Simulation summary

perovskite LiEuH3 by r2SCAN+U => average spin moment per Eu atom including induced moments 7 μB
Ti5WIr4 in P4/mmm, tetragonal by DFT-r2SCAN => mean interband ε″ (800–2500 nm) 39
NaCoPaO4 in Imma, orthorhombic by r2SCAN+U => occupation n_3d per Co atom 7.2, occupied Co 3d band center relative to the valence band maximum -2.61 eV, occupation n_6d per Pa atom 1.6, occupied Pa 6d band center relative to the valence band maximum -3.58 eV, occupation n_5f per Pa atom 1.5, occupied Pa 5f band center relative to the valence band maximum -1.96 eV
CaRu2GaP in I4mm, tetragonal by DFT-r2SCAN => imaginary part of the interband dielectric function at 0.5 eV 26, imaginary part of the interband dielectric function at 0.75 eV 32, imaginary part of the interband dielectric function at 1 eV 31, imaginary part of the interband dielectric function at 1.25 eV 28, imaginary part of the interband dielectric function at 1.5 eV 20, imaginary part of the interband dielectric function at 2 eV 15
Y4SnTeSe2 in P2/m, monoclinic by r2SCAN+rVV10 => formation enthalpy -1.67 eV/atom
Ti4ZnC2Bi in P-6m2 by DFT-r2SCAN => zinc electric field gradient (V_zz) -10.2 ×10²¹ V/m², Zn-site field-gradient asymmetry parameter 0.00, absolute value of the nuclear quadrupole coupling constant of zinc 30.0 MHz, highest-frequency Zn NQR line 9.00 MHz, carbon electric field gradient (V_zz) 0.21 ×10²¹ V/m², C-site field-gradient asymmetry parameter 0.00
CuPdAsSe2 in Cmc21 by DFT-r2SCAN => nearest-neighbour bond length d(Cu–Se) 2.35 Å, nearest-neighbour bond length d(As–Se) 2.42 Å, nearest-neighbour bond length d(Pd–As) 2.51 Å
YCoCuGe2 in I-4m2, tetragonal by DFT-r2SCAN => resistivity–mean free path product along the worst axis 19.6 ×10⁻¹⁶ Ω m², spin polarization of the current 47 %
cubic Sc2O3 in Ia-3 by r2SCAN shifted to the HSE06 gap => direct optical absorption onset E_onset at 10 μm⁻¹ 6.46 eV, direct contribution to the absorption coefficient at 589 nm 0.00 per μm, theoretical maximum power conversion efficiency of a 0.5 μm thick solar cell from direct absorption 0.0 %
MgTiPdIn in P4mm, tetragonal by DFT-r2SCAN => average spin moment per Ti atom including induced moments 1.02 μB
Ce6Pd12In5 in P63/mcm by DFT-r2SCAN => partial DOS of Ce 5d states at E_F per eV and Ce atom 0.68, partial DOS of Ce 4f states at E_F per eV and Ce atom 1.18, partial DOS of Pd 4d states at E_F per eV and Pd atom 0.17, partial DOS of In 5s states at E_F per eV and In atom 0.036, partial DOS of In 5p states at E_F per eV and In atom 0.63
La4SiPS2 in P2/m by r2SCAN+rVV10 => imaginary part of the interband dielectric function at 3 eV 7.5, imaginary part of the interband dielectric function at 5 eV 6.6
rubidium hexafluorosilicate (Rb2SiF6) in Fm-3m, cubic by DFT-r2SCAN => pressure derivative of the band gap 240 meV/GPa, calculated volume deformation potential of the band gap a_V -5.31 eV, calculated change in the smallest direct energy gap per unit volumetric strain -5.31 eV, bulk modulus under hydrostatic loading 22.1 GPa
TlCuF5 in C2/c, monoclinic by r2SCAN shifted to the HSE06 gap => direct optical absorption onset E_onset at 1 μm⁻¹ 3.25 eV, calculated energy difference ΔE (absorption onset minus band gap) 0.00 eV, direct optical absorption onset E_onset at 10 μm⁻¹ 3.31 eV, direct contribution to the absorption coefficient at 589 nm 0.00 per μm, theoretical maximum power conversion efficiency of a 0.5 μm thick solar cell from direct absorption 2.5 %
Sc6RhSb2 in P-62m by DFT-r2SCAN => incompressibility 81 GPa
Y3Ga5SiO14 in P3, trigonal by DFT-HSE06 => calculated smallest direct gap 5.48 eV, calculated E_gap with SO coupling 5.46 eV
Sr3Th3UN8 in R-3m, rhombohedral by DFT-r2SCAN => mean Bader atomic volume of strontium 18.5 Å^3, mean Bader atomic volume of thorium 20.1 Å^3, mean Bader atomic volume of uranium 15.2 Å^3, mean Bader atomic volume of nitrogen 18.6 Å^3
FeCrO2Br2 in Pmm2, orthorhombic by r2SCAN+U+rVV10 => mean Bader atomic volume of iron 8.6 Å^3, mean Bader atomic volume of chromium 8.6 Å^3, mean Bader atomic volume of oxygen 12.2 Å^3, mean Bader atomic volume of bromine 32.4 Å^3
AgZnScF6 in P-31c, trigonal by DFT-r2SCAN => occupation n_4d per Ag atom 10, occupied Ag 4d band center relative to the valence band maximum -0.54 eV, occupation n_3d per Zn atom 10, occupied Zn 3d band center relative to the valence band maximum -4.55 eV, occupation n_3d per Sc atom 1.0, occupied Sc 3d band center relative to the valence band maximum -4.81 eV
WPdB in Cmcm, orthorhombic by DFT-r2SCAN => shortest B–B distance 1.80 Å, nearest-neighbour bond length d(Pd–B) 2.27 Å, nearest-neighbour bond length d(W–B) 2.30 Å
CaY2CSb in P4/mmm, tetragonal by DFT-r2SCAN => imaginary part of the interband dielectric function at 0.5 eV 20, imaginary part of the interband dielectric function at 0.75 eV 10, imaginary part of the interband dielectric function at 1 eV 10, imaginary part of the interband dielectric function at 1.25 eV 11, imaginary part of the interband dielectric function at 1.5 eV 8.5, imaginary part of the interband dielectric function at 2 eV 7.3
Ba2Co2As2N in P-1 by DFT-r2SCAN => occupation n_5p per Ba atom 6.0, barium 5p band centre (filled states only, Fermi level at zero) -13.60 eV, occupation n_3d per Co atom 7.7, cobalt 3d band centre (filled states only, Fermi level at zero) -2.51 eV, occupation n_4s per As atom 1.8, arsenic 4s band centre (filled states only, Fermi level at zero) -10.93 eV
In5ICl4 in C2/m by DFT-r2SCAN => E_g (r2SCAN, no SOC) 1.08 eV
Ca4InGa3 in Pmm2 by DFT-r2SCAN => width of the energy range where the principal components of Re ε differ in sign 0.71 eV, mean interband ε″ (800–2500 nm) 17
La2YCu2Ga2 in R-3m, rhombohedral by DFT-r2SCAN => lightness (L*) 83, a* coordinate in CIELAB color space -1, CIE 1976 b* coordinate 8, CIE 1976 a,b chroma 8
K(H2SO4)(HSO4) in P2_1/c, monoclinic by DFT-r2SCAN => pressure derivative of the band gap 132 meV/GPa, calculated volume deformation potential of the band gap a_V -2.16 eV, calculated change in the smallest direct energy gap per unit volumetric strain -2.45 eV, bulk modulus under hydrostatic loading 16.4 GPa
Sm2Cu3As3 in Pnma by DFT-r2SCAN => mean Bader atomic volume of samarium 18.2 Å^3, mean Bader atomic volume of copper 13.7 Å^3, mean Bader atomic volume of arsenic 24.1 Å^3
Ba2PtSi in R3m, rhombohedral by r2SCAN+rVV10 (remark: metallic, and in good metals electrons carry most of the heat) => electronic part of the thermal conductivity (WF law, r2SCAN, 300 K) 10 W/m-K, Pugh's ductility index (B/G) 2.89, speed of sound (longitudinal) 2.20 km/s, transverse speed of sound 1.07 km/s, average sound velocity 1.20 km/s, Debye temperature θ_D 108 K, lower limit of lattice thermal conductivity 0.22 W/m-K
CrSb(PO4)2 in P21/m by r2SCAN+U => convex hull distance ΔE_hull 83 meV/atom, calculated density 3.99 g/cm^3, energy of formation including the spin-orbit interaction -2.210 eV/atom
Zr3NiRhCuAl3 in P-6 by DFT-r2SCAN => lightness (L*) 81, a* coordinate in CIELAB color space -2, CIE 1976 b* coordinate 6, CIE 1976 a,b chroma 7
Tl2Cu3(SeO3)4 in P-1 by r2SCAN+U => net magnetic moment μ 0.00 μ_B/atom
ZrPt7Si2 in I4/mmm by DFT-r2SCAN => partial DOS of Zr 4d states at E_F per eV and Zr atom 0.21, partial DOS of Pt 5d states at E_F per eV and Pt atom 0.14, partial DOS of Si 3p states at E_F per eV and Si atom 0.18